{"formula": "Ti2PdS6", "sg": "P-1", "xc": "SevenNet-0+D3(BJ) (machine-learned potential)", "remark": "without LO-TO splitting", "top optical phonon [cm-1]": 522}
{"formula": "Ti2Si", "sg": "Cmcm", "case": "on the lattice of Ti2Ga", "xc": "MGGAC", "density of states within about 0.2 eV of the Fermi level [states/eV per atom]": 0.804}